Calculated properties

reaction Mo(CH2CHCH2)Cp(CO)2* → MoCp(CO)2* + CH2CHCH2* on Mo(321)
functional: rev-vdW-DF2
remark: DFT didn't follow the whole path
TS Mo···C distance (bond cleavage): 2.42 Å
ν‡ (magnitude of the imaginary frequency, fixed slab): 295 cm^-1
net atomic Bader charges summed over the adsorbate in the transition state: -3.37 e
zero-point vibrational energy correction to the forward reaction barrier: -0.07 eV